First-principles data

Formula	Space group	Case	Functional	Remark	Axial part (A∥ − A_iso)/2 of the niobium-93 hyperfine tensor [MHz]
zinc-blende SiGe	F-43m	Nb on Si's site, an ordered alloy, charge 0, spin 1/2, about D2d symmetry, nucleus: Nb with 4 Ge at 2.54 Å, part of the defect and with the most spin	r2SCAN on HSE06 geometries	transition-metal guests' couplings missed their lab check; the orbital term is left out, and may be large; in a test radical the isotropic part was over 25% off the all-electron value	-51.0
monoclinic hafnium dioxide	-	Nb_Hf-Mg_Hf complex, charge -2, spin 1/2, about C1 symmetry, nucleus: Nb with 7 O at 1.92 to 2.31 Å, part of the defect and with the most spin	PBEsol on HSE06 geometries	transition-metal guests' couplings missed their lab check; the orbital term is left out, and may be large	99.3